| Formula | System | Method | Result |
|---|---|---|---|
| gaseous iPr-fmd | name: the neutral radical of the N,N'-diisopropylformamidinato ligand | ωB97X-D3(BJ) | shortest C–H bond length 1.100 Å; largest carbon–hydrogen bond length 1.109 Å; shortest carbon–carbon bond length 1.528 Å; length of the longest carbon–carbon bond 1.534 Å; shortest C–N bond length 1.314 Å; largest carbon–nitrogen bond length 1.457 Å |
| gaseous CH2C≡CH⁻ | singlet, anion of: propargyl radical | ωB97X-D3(BJ) | shortest C–H bond length 1.087 Å; largest carbon–hydrogen bond length 1.092 Å; shortest carbon–carbon bond length 1.276 Å; length of the longest carbon–carbon bond 1.351 Å |